DFT results

Within WC, LaScCu4 (space group P6/mmm) is found to have a density of states within about 0.4 eV of the Fermi energy of 0.709 states/eV per atom.

The neutral Pt self-interstitial (Pt_i) in ScPtZn (space group Cmcm, No. 63) (simulation box of 36 atoms) was studied in DFT-r2SCAN, where its density of states within about 0.4 eV of the Fermi energy equals 0.443 states/eV per atom.

The neutral C interstitial (C_i) in ZrNbGe2Sb2 (space group P4mm, No. 99) (simulation box of 24 atoms) was studied in LAK, where its density of states within about 0.4 eV of the Fermi energy equals 0.299 states/eV per atom.

A neutral Ni vacancy in ZrNiInSe3 (space group Cmcm) (36-atom cell) was studied in r2SCAN+rVV10, where its density of states within about 0.4 eV of the Fermi energy equals 0.487 states/eV per atom.

Within DFT-r2SCAN, Co2Pt2Cu3 (space group R3m) is found to have a density of states within about 0.4 eV of the Fermi energy of 0.643 states/eV per atom, a spin polarization ratio near the Fermi energy of -49.30 % and a maximum local spin moment of 2.085 μ_B.

Within DFT-PBEsol, a neutral Ta antisite on the vanadium site (Ta_V) in TaVAl (space group Imma, No. 74) (simulation box of 36 atoms) is found to have a density of states within about 0.4 eV of the Fermi energy of 0.808 states/eV per atom.

Within DFT-PBEsol, a neutral O interstitial in VTaO4 (space group P2/c) (24-atom cell) is found to have a density of states within about 0.4 eV of the Fermi energy of 0.290 states/eV per atom, a spin polarization ratio near the Fermi energy of 94.76 %, a M_tot per cell of 6 μ_B and a maximum local spin moment of 1.293 μ_B.

Bi substituting for Ti in Ti3Sn (space group Pm-3m) (1 in 24) was studied in DFT-HSE06, where its density of states within about 0.4 eV of the Fermi energy equals 0.863 states/eV per atom.

Within vdW-DF, LaPdZn11 (space group P-1, No. 2) is found to have a density of states within about 0.4 eV of the Fermi energy of 0.332 states/eV per atom.

The neutral F self-interstitial (F_i) in Sr2Zr2Sb2OF2 (space group I4/mmm, No. 139) (simulation box of 36 atoms) was studied in DFT-HSE06, where its density of states within about 0.4 eV of the Fermi energy equals 0.222 states/eV per atom.

ZrTi2N3 (space group P-3m1, No. 164) was studied in DFT-r2SCAN, where its density of states within about 0.4 eV of the Fermi energy equals 0.378 states/eV per atom.

Mg2Cu3Ga (space group P6_3/mmc, No. 194) was studied in SG4, where its density of states within about 0.4 eV of the Fermi energy equals 0.280 states/eV per atom.

Within DFT-HSE06, a Ga substitutional on Sn (GaSn) in Rh3BSn (space group I4/mcm, No. 140) (1 of 6 replaced) is found to have a density of states within about 0.4 eV of the Fermi energy of 0.347 states/eV per atom.

Within HISS, a neutral Hf antisite on the Y site (HfY) in Y2HfIr3 (space group P4/mmm, No. 123) (simulation box of 24 atoms) is found to have a density of states within about 0.4 eV of the Fermi energy of 0.312 states/eV per atom.

Within DFT-HSE06, a neutral vacant Ti site (VTi) in TiRh4Zn2Al (space group P4/mmm, No. 123) (simulation box of 32 atoms) is found to have a density of states within about 0.4 eV of the Fermi energy of 0.291 states/eV per atom.

Cd substituting for Sn (site 1 of 2) in Pd12AgSn3 (space group P4/mmm) (1 in 6) was studied in DFT-HSE06, where its density of states within about 0.4 eV of the Fermi energy equals 0.459 states/eV per atom.

A neutral In-on-Al antisite (site 1 of 3) in Sc6InAl5 (space group Immm) (24-atom cell) was studied in DFT-PBEsol, where its density of states within about 0.4 eV of the Fermi energy equals 0.561 states/eV per atom.

Within DFT-PBEsol, SrPdGe3 (space group I4mm, No. 107) is found to have a density of states within about 0.4 eV of the Fermi energy of 0.326 states/eV per atom.

Within DFT-PBEsol, a Co substitutional on Fe (Co_Fe) (8-fold site) in Ti3VFe4 (space group P4/mmm, No. 123) (1 of 16 replaced) is found to have a density of states within about 0.4 eV of the Fermi energy of 0.857 states/eV per atom, a spin polarization ratio near the Fermi energy of 25.94 %, a M_tot per cell of 3.361 μ_B and a maximum local spin moment of 0.660 μ_B.

Sc6IrAg5 (space group Immm) was studied in HISS, where its density of states within about 0.4 eV of the Fermi energy equals 0.517 states/eV per atom.

Within mTASK, a Co substitutional on Ir (CoIr) in A15 Cr3Ir (with 25% cobalt) is found to have a density of states within about 0.4 eV of the Fermi energy of 1.177 states/eV per atom.

A neutral vacant Cu site (VCu) in Ir2CuAl4 (space group R-3m, No. 166) (simulation box of 49 atoms) was studied in DFT-HSE06, where its density of states within about 0.4 eV of the Fermi energy equals 0.224 states/eV per atom.

Within OFR2, Ni2CuIn (space group I-4m2, No. 119) is found to have a density of states within about 0.4 eV of the Fermi energy of 0.786 states/eV per atom.

A neutral vacant S site (VS) (site 3 of 3) in NbW3S3Se5 (space group Pm, No. 6) (simulation box of 24 atoms) was studied in HSE12s (remark: doubtful: the k-mesh, or the interpolation on it, may be too coarse), where its density of states within about 0.4 eV of the Fermi energy equals 0.220 states/eV per atom.